According to LDA, Sb4NI (space group P3m1) has a formation energy of 0.21 eV/atom.
According to PBE, PbZnSeTe (space group R3m) has a formation energy of -0.38 eV/atom.
At the SevenNet-0 (machine-learned potential) level, ordered In0.5Ga0.5As0.5Sb0.5 (space group Pmm2) shows a formation energy of -0.19 eV/atom.
At the PBEsol level, Ta5B6 (space group Cmmm) shows a formation energy of -0.85 eV/atom.
At the LDA level, TaZrS4 (space group P2/m) (remark: doubtful: it includes the strain energy of another functional's geometry) shows a formation energy of -1.42 eV/atom.
According to PBEsol, EuAu5 (space group P6/mmm) has a formation energy of -0.44 eV/atom.
At the PBE+D3(BJ) level, ScVCl6 (space group P-31m) shows a formation energy of -1.74 eV/atom.
At the PBE level, Li2HCl (space group P4/mbm) shows a formation energy of -0.87 eV/atom.